Calculated properties

r2SCAN meta-GGA predicts that Mg3Rh2Pt (Cmmm) has a stiffness coefficient c44 of 83.8 GPa, a stiffness coefficient c55 of 84.1 GPa and a stiffness coefficient c66 of 53.6 GPa.

r²SCAN+U gives triclinic F11OV4 (P1, triclinic) a stiffness coefficient c24 of 14.5 GPa, a stiffness coefficient c25 of -0.8 GPa, a stiffness coefficient c26 of -4.4 GPa, a stiffness coefficient c34 of 16.2 GPa, a stiffness coefficient c35 of 4.6 GPa and a stiffness coefficient c36 of -0.9 GPa.

r2SCAN meta-GGA predicts that trigonal AlMg2Y3 (P-3m1, trigonal) has a stiffness coefficient c11 of 114 GPa, a stiffness coefficient c12 of 28.1 GPa, a stiffness coefficient c13 of 13.9 GPa, a stiffness coefficient c33 of 124 GPa, a stiffness coefficient c44 of 29.4 GPa and a stiffness coefficient c14 of 18.9 GPa.

r²SCAN+U gives monoclinic Ag3F6Ni (P2_1/c, monoclinic) a stiffness coefficient c44 of 18.0 GPa, a stiffness coefficient c55 of 11.7 GPa, a stiffness coefficient c66 of 26.1 GPa, a stiffness coefficient c15 of 9.6 GPa, a stiffness coefficient c25 of 6.4 GPa and a stiffness coefficient c35 of -1.7 GPa.